Computed values

bare TiC(100), bis(ethylcyclopentadienyl)ruthenium adsorbed on a full inhibitor layer of butanethiol (bound by BuSH → C4H9S* + H*; 2.5 per nm²), 1.21 nm² cell by r²SCAN+rVV10 -> shortest distance from the molecule's H to the surface's Ti 2.92 Å, height of the precursor's Ru above the undisturbed layer's top heavy atom 0.1 Å, net Bader charge of the adsorbed molecule -0.05 e
a-Al2O3 with a surface OH coverage of 7.2 per nm², Mo(CO)6 adsorbed on a full inhibitor layer of octylphosphonic acid (bound by OctPO3H2 → OctPO3H2*; 4.5 per nm²), 1.11 nm² cell by transition-state theory on ωB97M-V//r²SCAN+rVV10 (remark: not checked against measurements; one patch of a glass that a learned potential made; the reference layer relaxed to a lower form; the slab has a lower form; with estimated vibrations) -> Arrhenius activation energy of molecular desorption (250 °C) 0.46 eV, log10 of the rate constant of molecular desorption in s⁻¹ (150 °C) 10.9, log10 of the rate constant of molecular desorption in s⁻¹ (250 °C) 12.0, log10 of the rate constant of molecular desorption in s⁻¹ (350 °C) 12.7
clean Mo(110) surface, reaction C6H13S* → C6H13* + S* at a full inhibitor layer of hexanethiol (bound by HexSH → C6H13S* + ½ H2; 5.9 per nm²), 1.54 nm² cell by optB88-vdW//r²SCAN+rVV10 (remark: r2SCAN+rVV10 missed its lab check on layers' densities and losses; the products may lie far above their lowest places) -> reaction energy (to the adsorbed products) 0.18 eV
amorphous Si2N2O with 1.7 NH2, 3.4 OH and 3.4 NH per nm², reaction O-H* + Hf(MeCp)2Me(OMe) → O-Hf(MeCp)2Me* + MeOH (Hf(MeCp)2Me(OMe) = methoxo(methyl)bis(methylcyclopentadienyl)hafnium), 1.18 nm² cell, gas at 10 Pa by transition-state theory on HSE06-D3(BJ)//r²SCAN+rVV10 (remark: r2SCAN+rVV10 missed its lab check on sticking probabilities; its edge-sharing tetrahedra may be unusually reactive; one patch of a glass that a learned potential made; the slab has a lower form) -> Arrhenius activation energy of the reaction from the adsorbed state (250 °C) 0.60 eV, log10 of the rate constant of the reaction from the adsorbed state in s⁻¹ (250 °C) 5.3, log10 of the reverse rate constant in s⁻¹ (250 °C) 12.9, log10 of the reaction probability per collision (250 °C) -2.2
amorphous SiO2 with 4.1 OH per nm², tricarbonyl(trimethylenemethane)ruthenium adsorbed on a full inhibitor layer of phenol (bound by phenol + OH* → C6H5O* + H2O; 4.1 per nm²), less one molecule per cell,, 1.45 nm² cell, gas at 10 Pa by transition-state theory on ωB97M-V//r²SCAN+rVV10 (remark: not checked against measurements; one patch of a glass that a learned potential made; the slab has a lower form; with estimated vibrations) -> log10 of the equilibrium fractional coverage by the intact molecule, ignoring reactions (250 °C) -7.6
Si(100)-(2×1), with one Cl on each dimer atom, Si3H8 adsorbed, 1.18 nm² cell, gas at 10 Pa by transition-state theory on r²SCAN+rVV10 (remark: not checked against measurements) -> log10 of the equilibrium fractional coverage by the intact molecule, ignoring reactions (250 °C) -9.8
a-HfO2 with a surface OH coverage of 6.7 per nm², reaction O-H* + Hf(OiPr)4 → O-Hf(OiPr)3* + iPrOH (Hf(OiPr)4 = tetraisopropoxohafnium) at a full inhibitor layer of aniline (bound by aniline + OH* → C6H6N* + H2O; 4.2 per nm²), less one molecule per cell,, 1.19 nm² cell by ωB97M-V//r²SCAN+rVV10 (remark: not checked against measurements; from a constrained structure, not a true saddle; one patch of a glass that a learned potential made; the true top may be higher) -> transition-state energy (relative to the separated reactants) -0.14 eV, shift of the transition-state energy by the inhibitor (inhibited less uninhibited surface, each at its best site) 2.60 eV
bare TiN(100), reaction Mo(CO)6 → Mo(CO)5* + CO* at a full inhibitor layer of trimethoxy(phenyl)silane (bound by SiPh(OMe)3 → SiC8H11O2* + CH3O*; 1.1 per nm²), 1.78 nm² cell, gas at 10 Pa by transition-state theory on optB88-vdW//r²SCAN+rVV10 (remark: not checked against measurements; from a constrained structure, not a true saddle; with estimated vibrations) -> log10 of the reverse rate constant in s⁻¹ (250 °C) 8.2, log10 of the forward rate per site in s⁻¹, ignoring the reverse reaction (250 °C) 4.2
clean Ru(0001) surface, reaction [C2H3O2]* + CoCp2 → C5H5* + [C2H3O2]Co(C5H5)* (CoCp2 = bis(cyclopentadienyl)cobalt) at a full inhibitor layer of acetic acid (bound by AcOH → C2H3O2* + ½ H2; 7.6 per nm²), 1.57 nm² cell, gas at 10 Pa by transition-state theory on r²SCAN+rVV10 (remark: not checked against measurements; from a constrained structure, not a true saddle; the final products' energy is unknown; with estimated vibrations) -> log10 of the net rate per site in s⁻¹, ignoring competing reactions (150 °C) -53.1, log10 of the net rate per site in s⁻¹, ignoring competing reactions (250 °C) -43.1, log10 of the net rate per site in s⁻¹, ignoring competing reactions (350 °C) -36.3
(2×1) oxygen-covered W(110) surface (½ ML in threefold sites), tricarbonyl(trimethylenemethane)ruthenium adsorbed, 1.13 nm² cell by optB88-vdW//r²SCAN+rVV10 (remark: not checked against measurements; a bond of the adsorbed molecule is much longer than in the gas; a lower, reacted state exists) -> molecular adsorption energy (negative if bound) -0.75 eV
wurtzite CoO(0001) with 5.7 bridging OH per nm² (a model of cobalt's native oxide), reaction O-H* + Mo(cht)(CO)3 → O-Mo(CO)3(cht·H)* (Mo(cht)(CO)3 = tricarbonyl(cycloheptatriene)molybdenum), 1.40 nm² cell by HSE06-D3(BJ)//r²SCAN+rVV10 (remark: r2SCAN+rVV10 missed its lab check on barriers) -> transition-state energy (relative to the separated reactants) 0.22 eV
AlN(0001), with NH2 on three in four of the top Al atoms and NH3 on the rest, carrying the product of Mo(C6H6)2 → Mo(C6H6)* + C6H6, reaction Mo(C6H6)* + H2 → MoH(C6H6·H)*, 1.00 nm² cell by optB88-vdW//r²SCAN+rVV10 (remark: not checked against measurements; the polar slab has an unscreened field; the precursor's own reaction is doubtful) -> reaction energy (from the separated reactants to the adsorbed products) -0.37 eV
Cu2O(100) with 5.6 bridging OH per nm² (a model of copper's native oxide), carrying the product of Ru(cymene)(chd) → C16H21Ru* + H* (by C-H scission, and then H2O leaves to the gas, taking the surface's OH with it), reaction Ru(cymene)(C6H7)* + H2 → RuH(C6H7)(cymene·H)*, 1.43 nm² cell by r²SCAN+rVV10 (remark: not checked against measurements; the precursor's own reaction is doubtful) -> reaction energy (from the separated reactants to the adsorbed products) 0.90 eV
clean Cu(111) surface, reaction C6H9* + H2O → BuCCH + OH* at a full inhibitor layer of 1-hexyne (bound by BuCCH → C6H9* + ½ H2; 6.1 per nm²), 1.48 nm² cell by r²SCAN+rVV10 (remark: this method missed its lab check on layers' densities and losses) -> transition-state energy (relative to the separated reactants) 0.55 eV, reaction energy (from the separated reactants to the adsorbed products) -0.01 eV
clean NiAl(110) surface, reaction [C4H9S]* + MoO2Cl2 → Cl* + [C4H9S]MoO2Cl at a full inhibitor layer of butanethiol (bound by BuSH → C4H9S* + ½ H2; 6.5 per nm²), less one molecule per cell,, 0.92 nm² cell by optB88-vdW//r²SCAN+rVV10 (remark: not checked against measurements; the reference layer relaxed to a lower form) -> reaction energy (from the separated reactants to the separated products) 0.10 eV
amorphous-like RuO2 layer on Ru(0001) with 3.8 surface OH per nm² (modelling Ru's native oxide), reaction RuCpEt(CO)2 → C9H9O2Ru* + H* (by C-H scission; RuCpEt(CO)2 = dicarbonyl(cyclopentadienyl)(ethyl)ruthenium), 1.57 nm² cell by r²SCAN+rVV10 (remark: not checked against measurements; one patch of a glass that a learned potential made) -> reaction energy (from the separated reactants to the adsorbed products) -1.74 eV